DFT results

adsorbate-free Pt (111) facet, O atom (in CO; bonded to C) of the adsorbed product of the step Mo(CO)6 → Mo(CO)5* + CO*, adsorbate coverage of 0.94 per nm²; PBEsol ΔSCF on r2SCAN+rVV10 geometries (remark: its lab check passed, but had no case like this; the program warned about the relaxation's electronic state; the product may have lower forms); O 1s core-level binding energy relative to E_F (calibrated against one experimental peak): 530.44 eV
the reaction SiClN(CH3)2* → N(CH3)2* + SiCl* on Si-terminated PtSi(011) (axes b < a < c); rev-vdW-DF2 (remark: not checked against measurements); energy change of the surface reaction, each species adsorbed on its own: 0.01 eV
Nb2N (space group No. 162), W interstitial (W_i); PBEsol on r2SCAN geometries (remark: not checked against measurements; a lower, disordered structure isn't counted; it pushes an atom of N off its site); heat of solution of W from bulk tungsten: 7.69 eV
isolated slab with 5 metal-atom layers built from bulk P42/nmc HfO2 in the (110) orientation, clean slab with symmetry constraints, indexed to a 3.6 × 3.6 × 5.2 Å bulk cell; LDA on r2SCAN+rVV10 geometries (remark: not checked against measurements; keeps its phase only while its symmetry is held); surface energy σ (mean of both faces): 2.33 J/m²; energy above the bulk monoclinic (P21/c) polymorph: 871.5 meV per cation; absolute vacuum-level difference between the two surfaces: 0.00 eV
amorphous In-Ga-Zn-O (In:Ga:Zn = 2:2:1), O atom (bonded to 1 In, 1 Ga and 1 Zn at 1.86 to 2.14 Å), non-defective cell, melt-quench realization 2; r2SCAN with semicore states (remark: such values missed their lab check; a learned potential made the glass); ¹⁷O quadrupolar coupling constant C_Q: 4.63 MHz
clean Si(111)-2×2 with adatoms, band of the umbrella of SnH3 bonded to Si (one mode per cell) at the reacting site after the step SnH4(g) → SnH3* + H* (at an adatom and the nearest rest atom (bare Si and bare Si)), cell area 1.5 nm²; r2SCAN+rVV10 (remark: the product may have lower forms); harmonic wavenumber: 651 1/cm; harmonic wavenumber ν̃ of the deuterated analogue (D instead of H): 464 1/cm
Mo(PF3)6 adsorbed on the Si-terminated (112) surface of tetragonal MoSi2; r2SCAN+rVV10//rev-vdW-DF2 (remark: the same calculation in rev-vdW-DF2 missed its lab check); adsorption energy, with more negative values meaning stronger binding: -0.64 eV; formation energy taking Mo(s), HF(g), PH3(g) and H2(g) as the reference states: -13.39 eV
first transition state in the aqueous cleavage of the Si-Si bond of SiH(OSiH3)(SiH3)-SiH3 (a cluster model of silicon's native oxide) by HF, 3 further explicit waters, etchant at 1 mol/L, associative path; at this point: Si-F forms and 2 H transfers; B3LYP-D4/C-PCM; Si–Si_LG distance (LG: leaving group): 2.345 Å; imag. freq. (abs. value): 493 1/cm; Si···F distance for the bond being formed: 2.022 Å; ∠(incoming group···central atom–leaving group): 84 deg
the gas-phase dissociation NbCl5(PH3)⁺ (in loosely held pieces) → NbCl5 + PH3⁺; ωB97M-V//ωB97X-D3(BJ) (remark: not checked against measurements; DFT may falsely share the charge between the ion's pieces); energy of dissociation at 0 K: 1.09 eV
oxygen vacancy in low-density amorphous InGaZnO4 (5.24 g/cm³), 168-atom supercell, sample 6; r2SCAN (remark: a learned potential made the glass; not checked against measurements); mean energy over all O sites relative to the most stable form found, charge +2, each only locally relaxed: 1.57 eV; energy standard deviation over every O site, q = +2, local relaxation only: 0.69 eV
methylated a-SiO2 representing SiOCH, with surface densities of 2.8 nm⁻² for Si-CH3 and 1.4 nm⁻² for OH, H2O adsorbed on a full inhibitor layer of acetic acid (bound by AcOH + OH* → C2H3O2* + H2O; 0.7 per nm²), 1.45 nm² supercell; transition-state theory on HSE06-D3(BJ)//r2SCAN+rVV10 (remark: r2SCAN+rVV10 missed its lab check on layers' densities and losses; one patch of a glass that a learned potential made; the slab may have a lower form); Arrhenius desorption activation energy of the intact molecule at 250 °C: 0.39 eV; 150 °C rate constant for desorption as the intact molecule, as log10(k/s⁻¹): 10.5; 250 °C rate constant for desorption as the intact molecule, as log10(k/s⁻¹): 11.4; 350 °C rate constant for desorption as the intact molecule, as log10(k/s⁻¹): 12.0; 450 °C rate constant for desorption as the intact molecule, as log10(k/s⁻¹): 12.4
a-SiO2/a-InGaZnO4 interface with a nearby oxygen vacancy, 2.2 Å from interface 1 on the amorphous InGaZnO4 side; r2SCAN (remark: one site in one model; one charge is only metastable; the glass itself may hold the carrier; a lower structure may be missing; the same calculation in HSE06 missed its lab check); Fermi level above the amorphous InGaZnO4 VBM at which charge states +2 and +1 have equal formation energy: 2.14 eV; Fermi level above the amorphous InGaZnO4 VBM at which charge states +2 and 0 have equal formation energy: 1.57 eV
Ge (space group No. 227), Se substituting for Ge at the (111) coherent twin boundary, net charge 0, measured from its energy on the bulk site; HSE06 on r2SCAN geometries (VASP) (remark: not checked against measurements); site energy at 1.2 Å from the fault center (hexagonal stacking): -0.091 eV; E_seg (cubic stacking, 2.1 Å from the fault midplane): -0.195 eV
electron-induced dipolar dissociation of gaseous TaHCl into Cl⁻ and TaH⁺; B2GP-PLYP-D3(BJ)//ωB97X-D3(BJ) (remark: not checked against measurements; a ground state's spin is unsure); 0 K thermochemical threshold energy: 8.53 eV
gaseous CH2FCN, name: fluoroacetonitrile; ωB97M-V//ωB97X-D3(BJ); proportion of C 2p character in the MO containing the added electron in the highly elongated anion: 52 %; proportion of F 2p character in the MO containing the added electron in the highly elongated anion: 22 %; proportion of N 2p character in the MO containing the added electron in the highly elongated anion: 22 %; root-mean-square radius of the extra electron's orbital in the much stretched anion: 1.8 Å
bare W(110), B atom (bonded to 3 Cl, and to 3 W of the surface) of intact adsorbed BCl3, coverage 0.88 per nm²; r2SCAN ΔSCF on r2SCAN+rVV10 geometries (remark: not checked against measurements; at best metastable, as a reacted form is lower); ΔBE(B 1s) vs. B bonded to 3 Cl in gas-phase BCl3, after adding the work function Φ of the adsorbate-free surface: -3.28 eV; initial-state B 1s binding energy shift (vs. B bound to 3 Cl in gaseous BCl3, work function of the adsorbate-free surface added): -0.14 eV; screening contribution to the B 1s binding energy shift with respect to B bound to 3 Cl in gaseous BCl3, with the work function of the adsorbate-free surface added: -3.14 eV
4H-SiC (space group P63mc), N on C's site next to a vacancy of Si, in its lowest form at each charge; r2SCAN (remark: its two charges lie on unlike sites or axes; not checked against measurements); charge-state transition level (0/1−) referenced to the VBM: 1.09 eV; pressure coefficient of ε(0/-1) − E_V: -2 meV/GPa; d[E_C − ε(0/-1)]/dP: 4 meV/GPa
added Sb atom in a-SiO2, q = +1 e, Fermi level in mid-gap, arithmetic mean over the global-minimum sites of the cells; PBEsol on r2SCAN geometries (remark: not checked against measurements; a learned potential made the glass); heat of solution relative to bulk Sb: 3.20 eV; solution energy relative to an isolated Sb atom: 0.10 eV
InAl7N8 (space group Cm), Ru on In's site, an ordered alloy; DD-RSH-CAM (remark: less sure for a partly filled d or f shell); charge-state transition level (3+/2+) referenced to the VBM: 0.39 eV; charge-state transition level (3+/2+) under the CBM: 4.83 eV; charge-state transition level (2+/1+) referenced to the VBM: 1.20 eV; charge-state transition level (2+/1+) under the CBM: 4.03 eV; charge-state transition level (1+/0) referenced to the VBM: 3.25 eV; charge-state transition level (1+/0) under the CBM: 1.98 eV
metathesis reaction SiH2I2 + AlH3 → SiH3I + AlH2I in the gas phase; transition-state theory with Eckart tunneling on r2SCAN-D4//ωB97X-D3(BJ) (remark: not checked against measurements; overstated, as the saddle lies below the reactants); log10(k_∞/cm³ molecule⁻¹ s⁻¹) at 100 °C: -12.2; log10(k_∞/cm³ molecule⁻¹ s⁻¹) at 200 °C: -12.5; log10(k_∞/cm³ molecule⁻¹ s⁻¹) at 300 °C: -12.6; log10(k_∞/cm³ molecule⁻¹ s⁻¹) at 400 °C: -12.7
bare, unpassivated (110) RuAl, Si atom (bonded to H and 3 Cl) of intact adsorbed SiHCl3, adsorbate coverage of 1.00 per nm²; RPBE ΔSCF on r2SCAN+rVV10 geometries (remark: its lab check passed, but had no case like this; at best metastable, as a reacted form is lower); Si 2p3/2 core-level binding energy relative to E_F (calibrated against one experimental peak): 102.79 eV
wurtzite GaN with Li on 4.17% of the cation sites and Si on 8.33% of the cation sites, stress-free, one quasi-random Ga42Si4Li2N48 cell, single domain; HSE06 (remark: not checked against measurements); C11: 357 GPa; C12: 127 GPa; C13: 94 GPa; C33: 392 GPa; C44: 100 GPa
otherwise clean silicon (001)-(2×1) surface, reaction GeH3* → GeH2* + H* (decomposition of an adsorbed fragment; the group's H moves to a surface Si atom that is three or more bonds from its site, and its Ge atom bonds to a surface Si atom that is two bonds from its site) at the two atoms of one dimer (Ge-GeH3 and Ge-H), 2.36 nm² surface cell; r2SCAN+rVV10 (remark: a bare dimer is flat rather than buckled in some state); d_H-Si (new bond, final state): 1.49 Å; d_Ge-Si (new bond, final state): 2.46 Å
the gas-phase dissociative ionization e⁻ + PH2(SiH3) → PH(SiH3) + H⁺ + 2 e⁻; ωB97M-V//ωB97X-D3(BJ) (remark: not checked against measurements); 0 K thermochemical threshold energy: 16.93 eV